Computed values

At the r²SCAN+rVV10 level, vacancy-compensated Ga-doped rocksalt ZnO (Ga on 4.17% and vacancies on 2.08% of all cation sites) (0 GPa, Zn₄₅Ga₂O₄₈ quasirandom supercell, single configuration) shows an effective coordination number of Zn of 5.9, a mean bond length of Zn of 2.123 Å, an effective coordination number of Ga of 5.9, a mean bond length of Ga of 2.004 Å, an effective coordination number of O of 5.8 and a mean bond length of O of 2.117 Å.
According to r²SCAN+rVV10, zinc blende ZnS (stress-free) has an effective coordination number of Zn of 4.0, a mean bond length of Zn of 2.325 Å, an effective coordination number of S of 4.0 and a mean bond length of S of 2.325 Å.
At the r²SCAN+rVV10 level, layered hexagonal ZnS alloyed with Cd (4.17% of the cation sublattice), flat layers imposed (0 GPa, Zn₄₆Cd₂S₄₈ quasirandom supercell, single configuration) shows an effective coordination number of Zn of 3.3, a mean bond length of Zn of 2.300 Å, an effective coordination number of Cd of 4.2, a mean bond length of Cd of 2.541 Å, an effective coordination number of S of 3.3 and a mean bond length of S of 2.309 Å.
According to r²SCAN+rVV10, zinc blende ZnO with S on 2.08% of the anion sites (stress-free, Zn48O47S cell) has an effective coordination number of Zn of 4.0, a mean bond length of Zn of 1.970 Å, an effective coordination number of O of 4.0, a mean bond length of O of 1.968 Å, an effective coordination number of S of 4.0 and a mean bond length of S of 2.243 Å.
At the r²SCAN+rVV10 level, NaCl-type ZnS with Ca substituting 50% of the cations (0 GPa, Zn₂₄Ca₂₄S₄₈ quasirandom supercell, single configuration) shows an effective coordination number of Zn of 4.4, a mean bond length of Zn of 2.477 Å, an effective coordination number of Ca of 5.8, a mean bond length of Ca of 2.788 Å, an effective coordination number of S of 4.7 and a mean bond length of S of 2.605 Å.
At the r²SCAN+rVV10 level, antipolar orthorhombic (Pbca) ZrO2 with Zn on 3.12% of the cation sites and compensating vacancies on 1.56% of the O sites (clamped to the polar phase's (111) plane at +2% biaxial strain, in its own lowest orientation, one quasi-random Zr31ZnO63 cell) shows an effective coordination number of Zn of 5.8, a mean bond length of Zn of 2.163 Å, an effective coordination number of Zr of 6.7, a mean bond length of Zr of 2.160 Å, an effective coordination number of O of 3.4 and a mean bond length of O of 2.160 Å.
At the r²SCAN+rVV10 level, cerium-doped, cation-deficient Zn₀.₆₇Mg₀.₃₃O, hexagonal BN-like polymorph with planarity enforced, 4.17% dopant and 4.17% compensating vacancies on cation sites (0 GPa, Zn₂₈Mg₁₆Ce₂O₄₈ quasirandom supercell, single configuration) shows an effective coordination number of Zn of 4.5, a mean bond length of Zn of 2.030 Å, an effective coordination number of Mg of 4.6, a mean bond length of Mg of 2.024 Å, an effective coordination number of Ce of 4.7 and a mean bond length of Ce of 2.162 Å.
According to r²SCAN+rVV10, (Zn, W) co-doped monoclinic Hf₀.₅Zr₀.₅O₂ (P21/c) with 3.12% Zn and 3.12% W on the cation sites (0 GPa, Hf₁₅Zr₁₅ZnWO₆₄ quasirandom supercell, single configuration) has an effective coordination number of Zn of 5.6, a mean bond length of Zn of 2.131 Å, an effective coordination number of Hf of 6.7, a mean bond length of Hf of 2.126 Å, an effective coordination number of Zr of 6.7 and a mean bond length of Zr of 2.136 Å.